Computed values

elementary step CH3C(CH)N* + O* → CH3C(C)N* + OH* on Co(0001) by r2SCAN+rVV10//rev-vdW-DF2 (remark: the same calculation in rev-vdW-DF2 missed its lab check) => reaction barrier referenced to the separately adsorbed reactants 1.26 eV
bare Si(100), with buckled dimers (p(2×2)), C atom (bonded to 2 H and C, and to Si of the surface; one of 2 alike) of intact adsorbed C2H4, coverage 0.85 per nm² by PBEsol ΔSCF on r2SCAN+rVV10 geometries (remark: not checked against measurements) => C 1s XPS chemical shift referenced to the C atom bonded to C and 2 H in the free C2H4 molecule -1.99 eV
SiO2(0001) (α-quartz) with a surface hydroxyl density of 9.7 nm⁻² in the form of geminal silanols, etch step (*O)2SiF(OH) + H2O(g) → (*O)SiF(OH)2 + *OH (H2O breaking the Si-O back bond), 1.44 nm² slab cell by ωB97M-V//r2SCAN+rVV10 with a CCSD(T) cluster correction (remark: r2SCAN+rVV10 missed its lab check on barriers; a higher saddle may lie on the way) => activation energy E_a, referenced to the adsorbed state 1.74 eV, relative energy of the transition state, with the separated reactants as zero 1.22 eV, activation barrier in the reverse direction 1.22 eV
reduced-density amorphous InGaZnO4 (ρ = 5.53 g cm⁻³), Zn atom (bonded to 4 O at 1.92 to 2.04 Å), no defects, quench #7 by LAK on r2SCAN geometries (remark: such values missed their lab check; a learned potential made the glass) => ⁶⁷Zn NMR quadrupolar coupling parameter C_Q -8.9 MHz
2-atom copper cluster adsorbed on the hydrogen-passivated Si0.5Ge0.5(100)-(2×1) surface (one H on every dimer atom), lowest-energy structure found, unreacted with the surface by DFT (PBEsol) (remark: the same calculation in r2SCAN+rVV10 missed its lab check; rests on an intact structure that is metastable against reacting with the surface) => E_f/atom, referenced to the bulk metal 1.40 eV, binding energy per atom relative to free atoms (positive = bound) 2.68 eV
a-InGaZnO (In:Ga:Zn = 4:1:1) with one O atom replaced by F by DD-PBE0 (remark: a learned potential made the glass; not checked against measurements; some sites trap no further electrons; some of its traps are shallow in r2SCAN, and may ionise in a larger cell) => standard deviation of the (+1/-1) charge transition level over sites 0.37 eV
clean TiSi2(001) with the C54 structure, reaction [C4H9O3P]H* + Hf(NMe2)4 → [C4H9O3P]Hf(NMe2)3* + HNMe2 (Hf(NMe2)4 = tetrakis(dimethylamido)hafnium) at a full inhibitor layer of butylphosphonic acid (bound by BuPO3H2 → PC4H10O3* + H*; 3.8 per nm²), less one molecule per cell,, in-plane cell area 1.57 nm² by optB88-vdW//r2SCAN+rVV10 (remark: not checked against measurements; a chelated product may be lower; the slab has a lower form) => ΔE_rxn (separated reactants → adsorbed products) -2.26 eV, ΔE_rxn (separated reactants → separated products) -2.14 eV
gaseous TeCl(OMe) by PBE0-D3(BJ) => dipole moment 1.90 D, E(HOMO) -6.36 eV, theoretical E_LUMO − E_HOMO 4.11 eV, E_ZPVE 112.3 kJ/mol, S°(298 K) 344 J/(mol K), harmonic vibrational frequency of the most intense IR band 1068 cm-1